DFT results

When tin on the arsenic site (Sn_As) (site 5 of 6) in In7As6Sb (P1) (1 out of 12) is calculated with r²SCAN+D3(BJ)+SOC (remark: doubtful: it includes the strain energy of another functional's geometry), the ΔE_sub is 1.44 eV. When carbon on the germanium site (C_Ge) (site 1 of 5) in Sn5Ge5Si2 (P3m1) (1 out of 15) is calculated with PBEsol+D3(BJ) (remark: doubtful: it includes the strain energy of another functional's geometry), the ΔE_sub is 1.92 eV.